First-principles data

Formula & Case & Functional & Remark & Result \\
\hline
SiHCl$_2$ on Ru/Si-terminated RuSi(110) (CsCl prototype) & - & rev-vdW-DF2 & - & shortest bond from adsorbate Si to surface Ru 2.37 Å; shortest bond from adsorbate H to surface Ru 1.71 Å; Cl-Si bond length within the adsorbate 2.09 Å; Si-H bond length within the adsorbate 1.76 Å \\
SiH$_3$ over Ru(0001) partly covered by a (2×2) O adlayer of one-quarter monolayer in hcp threefold hollows & undissociated, 0.99 molecules/nm² & r2SCAN+rVV10 & at best metastable, as a reacted form is lower in r2SCAN+rVV10 & shortest bond from adsorbate Si to surface Ru 2.44 Å; shortest bond from adsorbate H to surface Ru 1.72 Å; largest change in Si-H bond length on adsorption 0.223 Å \\